Simulation summary

AuPTe [Cm, No. 8], uniaxial ε_[010] = +2.4%, ε_⊥ = 0; r²SCAN (remark: doubtful: it relaxed to a cell whose proportions differ from the given one's by over 8%); DOS within ~0.2 eV of E_F: 0.234 states/eV per atom; average band velocity magnitude at E_F: 6.385 10⁵ m/s; total energy per atom referenced to zero strain: 5.574 meV per atom; longitudinal stress in uniaxial tension (+) or compression (−): 3.068 GPa